Simulation summary

We ran r2SCAN+rVV10 on a substitutional Fe impurity at the Ru site in V<sub>5</sub>RuGe<sub>2</sub> in P-4m2 (1 in 4) and found that its substitution energy E<sub>sub</sub> is 1.2 eV.
When a substitutional In impurity at the Cd site (site 1 of 4) in Mg<sub>3</sub>Cd<sub>4</sub>S<sub>6</sub>Se in Cm (1 in 8) is calculated with r²SCAN, the substitution energy E<sub>sub</sub> is 1.2 eV.
When a substitutional As impurity at the C site in Sc<sub>4</sub>C<sub>3</sub> in I-43d (1 in 12) is calculated with r2SCAN+D3(BJ)-ATM, the substitution energy E<sub>sub</sub> is 0.1 eV.
When a substitutional Zr impurity at the Hf site in HfRuPdGa in I-4m2 (1 in 8) is calculated with PET-OMAD-S (machine-learned potential), the substitution energy E<sub>sub</sub> is 0.1 eV.
When a substitutional B impurity at the Li site in ferroelectric LiNbO<sub>3</sub> (1 in 8) is calculated with r²SCAN (remark: doubtful), the substitution energy E<sub>sub</sub> is 3.2 eV.
When Sn substituting for As in Pa3As4 in I-43d (1 in 16) is calculated with mBEEF (remark: doubtful: it includes the strain energy of another functional's geometry), the substitution energy E<sub>sub</sub> is 1.9 eV.
When a substitutional Sn impurity at the In site in Y<sub>3</sub>InO in Pm-3m (1 in 8) is calculated with WC (remark: doubtful: it includes the strain energy of another functional's geometry), the substitution energy E<sub>sub</sub> is -0.2 eV.
When a substitutional Sc impurity at the Hf site in HfPdSn in P6<sub>3</sub>mc (1 in 12) is calculated with GGA-PBEsol, the substitution energy E<sub>sub</sub> is -0.7 eV.
We ran MS1 on a substitutional Cl impurity at the O site (1-fold site) in SrCaS<sub>2</sub>O<sub>8</sub> in P-3m1 (1 in 24) (remark: doubtful: it includes the strain energy of another functional's geometry) and found that its substitution energy E<sub>sub</sub> is 3.2 eV.
When a substitutional Nb impurity at the Si site in stannite-type Cu<sub>2</sub>ZnSiTe<sub>4</sub> (1 in 4) is calculated with PET-OMat-S (machine-learned potential), the substitution energy E<sub>sub</sub> is 0.4 eV.
When a substitutional Pb impurity at the Al site (site 2 of 3) in GaAl<sub>3</sub>As<sub>4</sub> in P3m1 (1 in 12) is calculated with r2SCAN+rVV10 (remark: doubtful: it includes the strain energy of another functional's geometry), the substitution energy E<sub>sub</sub> is 2.3 eV.
We ran GGA-PBEsol on a substitutional O impurity at the N site in Sc<sub>3</sub>AlN<sub>2</sub> in P6<sub>3</sub>/mmc (1 in 16) and found that its substitution energy E<sub>sub</sub> is -2.4 eV.